First-principles data

CaBa2TeO6 in Fm-3m was studied in r2SCAN meta-GGA, where its magnetic moment per atom equals 0.0 Bohr magnetons per atom. Cu3Ir2 in R-3m was studied in r2SCAN meta-GGA, where its magnetic moment per atom equals 0.0 Bohr magnetons per atom. Within r²SCAN+rVV10, Bi2CaO4 in C2/m is found to have a magnetic moment per atom of 0.0 Bohr magnetons per atom. Within r²SCAN+rVV10, Sr2SbS2 in P4/nmm is found to have a magnetic moment per atom of 0.0 Bohr magnetons per atom. Nb2Ti2HfC4As in P6_3/mmc was studied in DFT (PBEsol), where its magnetic moment per atom equals 0.0 Bohr magnetons per atom. ZrInAgF8 in P-1 was studied in HSE06 hybrid DFT, where its magnetic moment per atom equals 0.0 Bohr magnetons per atom. TlNaF4 in P3 was studied in r²SCAN+rVV10, where its magnetic moment per atom equals 0.0 Bohr magnetons per atom. Within r2SCAN meta-GGA, Cd2Cu9La in P6_3/mmc is found to have a magnetic moment per atom of 0.0 Bohr magnetons per atom. ScCsF4 in P-62m was studied in r2SCAN meta-GGA, where its magnetic moment per atom equals 0.0 Bohr magnetons per atom. Within r2SCAN meta-GGA, Ta2YLa2LiO8F4 in P2/c is found to have a magnetic moment per atom of 0.0 Bohr magnetons per atom. InNb3C2 in P6_3/mmc was studied in r2SCAN meta-GGA, where its magnetic moment per atom equals 0.0 Bohr magnetons per atom. Within r2SCAN meta-GGA, W2As3 in C2/m is found to have a magnetic moment per atom of 0.0 Bohr magnetons per atom. Within r²SCAN+rVV10, Ti6BiPb17O36 in P1 is found to have a magnetic moment per atom of 0.0 Bohr magnetons per atom. Within r²SCAN+rVV10, Y4O9 in C2/m is found to have a magnetic moment per atom of 0.0 Bohr magnetons per atom. Ga2PtIrLi4 in R3m was studied in r2SCAN meta-GGA, where its magnetic moment per atom equals 0.0 Bohr magnetons per atom. Within r²SCAN+rVV10, ZnCdTh2As2N2 in R-3m is found to have a magnetic moment per atom of 0.0 Bohr magnetons per atom. Within r²SCANh, ReAl15Ag16Se24S8 in P1 is found to have a magnetic moment per atom of 0.0 Bohr magnetons per atom. Within r2SCAN meta-GGA, Pt2ScY2 in R-3 is found to have a magnetic moment per atom of 0.0 Bohr magnetons per atom. Within PBE0, PtMg7Ca24O32 in Fmmm is found to have a magnetic moment per atom of 0.0 Bohr magnetons per atom. Within r2SCAN meta-GGA, scheelite SrWO4 in I41/a is found to have a magnetic moment per atom of 0.0 Bohr magnetons per atom. Cu2ZnGeO4 in C2/m was studied in r2SCAN meta-GGA, where its magnetic moment per atom equals 0.0 Bohr magnetons per atom. Cd2Ti4N3 in P-6m2 was studied in r2SCAN meta-GGA, where its magnetic moment per atom equals 0.0 Bohr magnetons per atom. chalcopyrite silver aluminum telluride was studied in HSEsol, where its magnetic moment per atom equals 0.0 Bohr magnetons per atom. Within r2SCAN meta-GGA, Ga4Co5Te2 in R-3m is found to have a magnetic moment per atom of 0.0 Bohr magnetons per atom. La8PtUTa6O32 in P1 was studied in r²SCANh, where its magnetic moment per atom equals 0.0 Bohr magnetons per atom. Within r2SCAN meta-GGA, BiMgZnO6As in P2_1/m is found to have a magnetic moment per atom of 0.0 Bohr magnetons per atom. Within r2SCAN meta-GGA, YCa5Ge3 in Pnma is found to have a magnetic moment per atom of 0.1 Bohr magnetons per atom. NaGdMg2B8F32 in C2/m was studied in r²SCAN+rVV10 (remark: the magnetic order is undecided), where its magnetic moment per atom equals 0.2 Bohr magnetons per atom. Within r2SCAN meta-GGA, Rh9Cu6NaO18 in P31m (remark: the magnetic order is undecided) is found to have a magnetic moment per atom of 0.0 Bohr magnetons per atom. PtP2 (platinum diphosphide) in Pnnm was studied in r2SCAN meta-GGA, where its magnetic moment per atom equals 0.0 Bohr magnetons per atom. Within r²SCAN+rVV10, Hf2HgGeTe2 in P6_3/mmc is found to have a magnetic moment per atom of 0.0 Bohr magnetons per atom. Within r2SCAN meta-GGA, Zn5Te4Se in I-4 is found to have a magnetic moment per atom of 0.0 Bohr magnetons per atom.